Simulation summary

- manganese(IV) oxide (P6_3mc, #186): r2SCAN+U+rVV10 m_e* (∥ ab) 0.82 mₑ, electron mass parallel to the c-axis 1.4 mₑ
- K2Pt(CN)4I2 (P2_1/c, #14): DFT (r2SCAN) electron effective mass along the b axis 0.43 mₑ, conduction-band effective mass at 7° from the c axis 4.1 mₑ, electron eff. mass (7° off the (100) normal) 12 mₑ